DFT results

Compound & Space group & System & Method & Result \\
\hline
WGa$_4$ & No. 229 & neutral vacancy on the Ga sublattice (V$_{Ga}$), supercell of 40 atoms & hybrid DFT (HSE06) & calculated gap between the highest occupied and lowest unoccupied levels 0.000 eV; maximum atom-resolved spin moment 0.135 μB \\
In$_4$PAsSb$_2$ & No. 115 & Pb on the In site (Pb$_{In}$) (next to 2 P and 2 Sb), 1 out of 16 & hybrid DFT (HSE06) & calculated gap between the highest occupied and lowest unoccupied levels 0.000 eV \\